Simulation summary

NiIrCo3 (Cm, no. 8) / r²SCAN / computed E_g 0.00 eV
CoIrZrMg (F-43m, no. 216) / LDA (remark: doubtful: it includes the strain energy of another functional's geometry) / formation energy -0.47 eV per atom
BiInO4 (Cmmm, no. 65) / r2SCAN+rVV10 / volume per atom 13.2 Å^3/atom
In3Tl2Br3I2 (C2/m, no. 12) / r²SCAN / electron effective mass m* 0.29 m_e
PbHgAg2STe3 (Cm, no. 8) / LDA / volume per atom 30.4 Å^3/atom
In6P3AsSb2 (P3m1, no. 156), -1.5% uniaxial strain along [1-100], other dimensions held / HISS / computed E_g 0.34 eV
TiAu3NaTe4 (P-43m, no. 215) / MS1 / electron effective mass m* 0.27 m_e
AlGa3Ir4 (P4/mmm, no. 123) / PET-OMat-S (machine-learned potential) / formation energy -0.52 eV per atom
CdMgBa (P-6m2, no. 187) / PET-OMAD-S (machine-learned potential) / volume per atom 32.3 Å^3/atom
AlWMoTi3 (I4/mmm, no. 139) / OFR2 / formation energy -0.20 eV per atom
Ni2CoSi3P6 (C2, no. 5) / vdW-DF2 / volume per atom 18.1 Å^3/atom
Pd3NiLa2As4 (C222, no. 21) / PET-OMat-S (machine-learned potential) / formation energy -0.88 eV per atom